[GGA-PBE] NiPdPt2Si4 [Pm, No. 6], pressurized to 10 GPa: maximum first-shell bond length around platinum = 2.841 Å, volumetric change = -5.138 %
[GGA-PBE] F6LiPt [R-3, No. 148], uniaxial strain ε = -0.5% along [0001]: volume = 13 A^3/atom
[HSEsol] ordered Hf0.5Ti0.5O2 [P-4m2, No. 115]: calculated minimum vertical band gap = 3.817 eV
[PET-OMAD-S (machine-learned potential)] AuCl6Cs2P [P4/mmm, No. 123]: Voigt–Reuss–Hill shear modulus = 14.07 GPa, modulus of elasticity (Hill average) = 36.44 GPa, C11 = 74.29 GPa, C12 = 30.12 GPa, C13 = 14.54 GPa, C33 = 31.31 GPa
[GFN1-xTB (tight binding)] GeSi5 [Cm, No. 8]: volume = 24 A^3/atom
[r²SCAN] Ta [Fm-3m, No. 225]: electronic density of states near the Fermi level (within about 0.2 eV) = 1.183 states/eV per atom, average Fermi velocity = 5.549 10⁵ m/s
[GGA-PBE] Al2FeLa3O9 [P4/mmm, No. 123]: cell length a = 3.815 Å, unit-cell parameter c = 11.52 Å, density = 6.637 g cm⁻³, mean nearest-neighbour (NN) spacing = 2.062 Å, distance from oxygen to the closest atom in its first coordination shell = 1.895 Å, maximum first-shell bond length around oxygen = 1.964 Å
[GGA-PBE] ordered Zr0.5Ti0.5Ge [Pmma, No. 51], -1% equibiaxial strain in (001): volume = 18 A^3/atom
[GGA-PBEsol] Al3As2In3P4 [Cm, No. 8] (remark: doubtful: it includes the strain energy of another functional's geometry): E_f = -0.3 eV/atom
[GGA-PBE] AlBa2Se6Ta [P4/mmm, No. 123]: E_f = -1.2 eV/atom
[LDA] AsFPt, sheet, uniaxial strain of +0.75% in the sheet plane, transverse to the shortest primitive vector: calculated E_gap = 1.9 eV
[GGA-PBEsol] KLaO6Ti2 [Amm2, No. 38], -0.5% equibiaxial strain in (001): volume = 12 A^3/atom
[GGA-PBEsol] Al5Co [R-3c, No. 167]: C33 = 153.8 GPa, C44 = 8.29 GPa
[GGA-PBE] MgCuAsBr [P4/mmm]: cell length a = 3.906 Å, unit-cell parameter c = 5.278 Å, density = 5.004 g cm⁻³, mean nearest-neighbour (NN) spacing = 2.639 Å
[EAM (force field)] AgAuCo2 [P-6m2, No. 187], uniaxial strain ε = +2.25% along [1-100]: total energy per atom referenced to zero strain = 2.860 meV/atom, uniaxial normal stress (compression negative) = 2.848 GPa
[optB88-vdW] WO2 [P63/mmc]: lowest optical-branch frequency at the BZ center (negative for an imaginary mode) = -42.93 cm⁻¹
[GGA-PBE] ordered Sc0.5Al0.5N [P3m1, No. 156], uniaxial strain ε = +1.2% along [11-20]: calculated minimum vertical band gap = 3.223 eV
[r²SCAN] NiAs-type PtSn [P63/mmc]: electronic density of states near the Fermi level (within about 0.2 eV) = 0.351 states/eV per atom, average Fermi velocity = 10.47 10⁵ m/s
[GGA-PBE] Cu2FI [Pmc21]: density = 5.046 g cm⁻³, mean nearest-neighbour (NN) spacing = 2.205 Å, cell length a = 4.067 Å, b lattice parameter = 7.260 Å, unit-cell parameter c = 6.085 Å, ⟨d⟩ from the F site to its 4 NNs = 2.304 Å
[PET-OMat-S (machine-learned potential)] Sc4Ga3N7 [Cm]: lowest optical-branch frequency at the BZ center (negative for an imaginary mode) = -64.84 cm⁻¹
[GLLB-SC] ordered Ga0.5Al0.5N [Pmn2_1, No. 31], -1.5% equibiaxial strain in (100): directional harmonic mean hole mass ⟨1/m_h*⟩⁻¹ = 0.695 mₑ
[GGA-PBEsol] AlHf [P4/mmm, No. 123]: electronic density of states near the Fermi level (within about 0.2 eV) = 0.722 states/eV per atom, average Fermi velocity = 5.205 10⁵ m/s, Voigt–Reuss–Hill shear modulus = 65.76 GPa, modulus of elasticity (Hill average) = 166.4 GPa, C11 = 194.1 GPa, C12 = 80.12 GPa
[MACE-MPA-0 (machine-learned potential)] Co2Fe3 [C2/m, No. 12]: E_f = 0.0 eV/atom
[PBE+D3(BJ)] ordered InTe0.25Se0.375S0.375 [P3m1, No. 156], uniaxial strain ε = -0.8% along [1-100]: cell length a = 4.030 Å, unit-cell parameter c = 33.47 Å, density = 5.289 g cm⁻³, mean nearest-neighbour (NN) spacing = 2.659 Å, distance from selenium to the closest atom in its first coordination shell = 2.659 Å, maximum first-shell bond length around selenium = 2.667 Å